DFT results

BaTiO₂S (Pm, no. 6), uniaxial [010] strain of -1.6% by PBE -> a 4.949 Å, b lattice parameter 3.726 Å, c-axis length 5.024 Å, density 4.468 g/cm3, average nearest-neighbor distance ⟨d_NN⟩ 2.109 Å, distance from oxygen to the closest atom in its first coordination shell 1.743 Å
N₂OBr (R3̄m, no. 166) by LDA -> calculated band gap E_g 0.0 eV
RuNiGe₄ (R3̄m, no. 166), +2% biaxial (101̄0) strain at constant perpendicular cell length by PBEsol -> DOS within ~0.2 eV of E_F 0.515 states/eV per atom, E_strained − E_unstrained 10.36 meV per atom, mean in-plane stress σ_∥ (positive = tensile) 5.301 GPa
InGaAlAs₃ (Imm2, no. 44) by PBEsol -> V/N 25 A^3/atom